Computed values

formula; case; functional; remark; result
non-crystalline In-Zn oxide of metal composition In:Zn = 5:1; "O atom (bonded to 3 In; 3.74 Å from the defect) at an O vacancy (charge +2; the missing O was bonded to 1 In and 2 Zn; nearest metals Zn at 2.0 Å, Zn at 2.1 Å, In at 2.3 Å, Zn at 3.2 Å and In at 3.6 Å)"; LAK on r²SCAN geometries; "such values missed their lab check; a learned potential made the glass"; quadrupole coupling C_Q of ¹⁷O 4.03 MHz
amorphous In-Ga-Zn-O (In:Ga:Zn = 3:2:1); O atom (bonded to 1 In, 2 Ga and 1 Zn at 1.89 to 2.14 Å), defect-free, quenched sample 5; r²SCAN with semicore states; "such values missed their lab check; a learned potential made the glass"; quadrupole coupling C_Q of ¹⁷O 2.84 MHz
non-crystalline Ga-Zn oxide of metal composition Ga:Zn = 2:1; O atom (bonded to 2 Ga and 1 Zn at 1.81 to 2.02 Å), defect-free, quenched sample 3; LAK on r²SCAN geometries; "such values missed their lab check; a learned potential made the glass"; quadrupole coupling C_Q of ¹⁷O 4.71 MHz
amorphous In-Ga-Zn-O (In:Ga:Zn = 2:3:1); "O atom (bonded to 3 Ga; to 1 In and 2 Ga without the defect; 2.64 Å from the defect) at an O vacancy holding two H (charge 0; as two H on metals; the missing O was bonded to 2 In and 1 Ga; nearest metals Ga at 1.8 Å, In at 2.1 Å, In at 2.5 Å, Ga at 3.0 Å and Zn at 3.0 Å)"; LAK on r²SCAN geometries; "such values missed their lab check; a learned potential made the glass; the sign means little, as η is near 1"; quadrupole coupling C_Q of ¹⁷O 4.12 MHz
non-crystalline Ga-Zn oxide of metal composition Ga:Zn = 5:1; O atom (bonded to 2 Ga and 1 Zn at 1.82 to 2.28 Å), defect-free, quenched sample 5; r²SCAN with semicore states; "such values missed their lab check; a learned potential made the glass"; quadrupole coupling C_Q of ¹⁷O 4.95 MHz
amorphous In-Ga-Zn-O (In:Ga:Zn = 2:1:3); "O atom (bonded to 2 In, 1 Ga and 1 Zn; 3.87 Å from the defect) at an O vacancy holding one H (charge -1; as H on metal; the missing O was bonded to 1 In, 1 Ga and 1 Zn; nearest metals Zn at 1.7 Å, Ga at 1.7 Å, In at 2.3 Å, In at 2.8 Å and Zn at 3.2 Å)"; LAK on r²SCAN geometries; "such values missed their lab check; a learned potential made the glass; it may ionize in a larger cell; metals trap two of the electrons, and in HSE06 such forms are almost never as stable as charge +1; the sign means little, as η is near 1"; quadrupole coupling C_Q of ¹⁷O -3.73 MHz
non-crystalline In-Zn oxide of metal composition In:Zn = 1:5; "O atom (neighbours Zn at 1.97 Å (which has 4 O), In at 2.06 Å (4 O), In at 2.10 Å (5 O); 2.43 Å from the defect) at an O vacancy holding one H (charge +1; as H on metal; the missing O was bonded to 2 In and 2 Zn; nearest metals Zn at 1.9 Å, In at 2.2 Å, In at 2.4 Å, Zn at 2.7 Å and Zn at 3.6 Å)"; HSE06 on r²SCAN geometries; "such values missed their lab check; a learned potential made the glass"; "quadrupole coupling C_Q of ¹⁷O 5.70 MHz; field-gradient asymmetry η 0.47"
non-crystalline In-Ga oxide of metal composition In:Ga = 1:1; "O atom (bonded to 3 In; 2.81 Å from the defect) at interstitial H (charge +1; as a hydroxyl; nearest metals Ga at 2.5 Å, In at 2.7 Å, In at 2.7 Å, Ga at 2.8 Å and In at 3.1 Å)"; LAK on r²SCAN geometries; "such values missed their lab check; a learned potential made the glass"; quadrupole coupling C_Q of ¹⁷O 4.94 MHz
amorphous In-Zn oxide (In:Zn = 1:3); "O atom (bonded to 2 In and 1 Zn; 3.08 Å from the defect) at an O vacancy with one H 3.9 Å away (charge -1; as H on metal; the missing O was bonded to 1 In and 3 Zn; the metals nearest to the vacant site are Zn at 1.5 Å, Zn at 1.7 Å, Zn at 1.8 Å, Zn at 2.6 Å and Zn at 2.9 Å)"; HSE06 on r²SCAN geometries; "such values missed their lab check; a learned potential made the glass; metals trap two of the electrons, and in HSE06 such forms are almost never as stable as charge +1"; quadrupole coupling C_Q of ¹⁷O 5.12 MHz
amorphous In-Ga-Zn-O (In:Ga:Zn = 1:3:6); O atom (bonded to 1 In, 2 Ga and 1 Zn at 1.88 to 2.23 Å), defect-free, quenched sample 6; LAK on r²SCAN geometries; "such values missed their lab check; a learned potential made the glass"; quadrupole coupling C_Q of ¹⁷O -1.55 MHz
amorphous In-Ga-Zn oxide (In:Ga:Zn = 5:1:3); "O atom (bonded to 3 In and 1 Zn; 2.74 Å from the defect) at an O vacancy holding one H (charge -1; as H on metal; the missing O was bonded to 1 In, 1 Ga and 1 Zn; nearest metals Zn at 1.5 Å, In at 2.1 Å, Ga at 2.5 Å, Zn at 3.3 Å and Zn at 3.4 Å)"; HSE06 on r²SCAN geometries; "such values missed their lab check; a learned potential made the glass; it may ionize in a larger cell; metals trap two of the electrons, and in HSE06 such forms are almost never as stable as charge +1"; quadrupole coupling C_Q of ¹⁷O 2.08 MHz
non-crystalline In-Ga oxide of metal composition In:Ga = 1:2; "O atom (bonded to 2 In and 1 Ga; 2.18 Å from the defect) at an O vacancy with one H 4.3 Å away (charge +1; as H on metal; the missing O was bonded to 1 In and 2 Ga; the metals nearest to the vacant site are Ga at 1.9 Å, In at 2.0 Å, Ga at 2.3 Å, In at 2.9 Å and Ga at 3.5 Å)"; DFT-r2SCAN; "such values missed their lab check; a learned potential made the glass"; "quadrupole coupling C_Q of ¹⁷O 5.46 MHz; field-gradient asymmetry η 0.55"
amorphous In-Ga-Zn-O (In:Ga:Zn = 4:1:1); O atom (bonded to 4 In at 2.17 to 2.34 Å), defect-free, quenched sample 6; LAK on r²SCAN geometries; "such values missed their lab check; a learned potential made the glass"; quadrupole coupling C_Q of ¹⁷O -2.52 MHz
amorphous In-Ga oxide (In:Ga = 1:5); O atom (bonded to 1 In and 2 Ga at 1.84 to 2.17 Å), defect-free, quenched sample 5; r²SCAN with semicore states; "such values missed their lab check; a learned potential made the glass"; quadrupole coupling C_Q of ¹⁷O 4.66 MHz
non-crystalline Ga-Zn oxide of metal composition Ga:Zn = 1:1; "O atom (bonded to 1 Ga and 3 Zn; 3.95 Å from the defect) at interstitial H (charge +1; as a hydroxyl; nearest metals Zn at 2.2 Å, Zn at 2.5 Å, Ga at 2.7 Å, Zn at 2.7 Å and Ga at 2.8 Å)"; DFT-r2SCAN; "such values missed their lab check; a learned potential made the glass; includes a lasting rearrangement of the glass"; "quadrupole coupling C_Q of ¹⁷O -3.96 MHz; field-gradient asymmetry η 0.64"
non-crystalline Ga-Zn oxide of metal composition Ga:Zn = 1:2; O atom (bonded to 1 Ga and 2 Zn at 1.80 to 1.95 Å), defect-free, quenched sample 4; LAK on r²SCAN geometries; "such values missed their lab check; a learned potential made the glass"; quadrupole coupling C_Q of ¹⁷O 4.54 MHz